Computed values

With PBEsol, we obtain for Zn_2/θ-TaN(0001)-Ta (clean surface, Ta-terminated) (lowest heaped or upright form) a minimum Zn-Zn interatomic distance in the cluster of 2.46 Å, a distance to the nearest surface Ta atom of 2.68 Å, a q_B(cluster) of -0.12 e, a m_s of the cluster (Hirshfeld, net) of 0.0 μ_B and a cluster–support adhesion energy, E_adh (gas-phase cluster fixed in the adsorbed geometry as reference, positive for binding) of 2.73 eV.
Calculations on a supported Zn_3 cluster on bare MgO(100) (lowest flat-lying form) with r²SCAN+rVV10 yield a minimum Zn-Zn interatomic distance in the cluster of 2.62 Å, a distance to the nearest surface O atom of 2.31 Å, a q_B(cluster) of -0.11 e, a m_s of the cluster (Hirshfeld, net) of 0.0 μ_B and a cluster–support adhesion energy, E_adh (gas-phase cluster fixed in the adsorbed geometry as reference, positive for binding) of 1.00 eV.
With r²SCAN+rVV10, we obtain for a 4-atom Zn cluster on monolayer 1T-SnS2 (lowest flat-lying form) (remark: the flat form isn't level) a minimum Zn-Zn interatomic distance in the cluster of 2.40 Å, a distance to the nearest surface S atom of 2.39 Å, a q_B(cluster) of 1.35 e, a m_s of the cluster (Hirshfeld, net) of 0.0 μ_B and a cluster–support adhesion energy, E_adh (gas-phase cluster fixed in the adsorbed geometry as reference, positive for binding) of 3.65 eV.
Calculations on a 4-atom Zn cluster on graphene (lowest flat-lying form) with r²SCAN+rVV10 yield a minimum Zn-Zn interatomic distance in the cluster of 2.65 Å, a distance to the nearest surface C atom of 3.41 Å, a q_B(cluster) of 0.07 e, a m_s of the cluster (Hirshfeld, net) of 0.0 μ_B and a cluster–support adhesion energy, E_adh (gas-phase cluster fixed in the adsorbed geometry as reference, positive for binding) of 0.63 eV.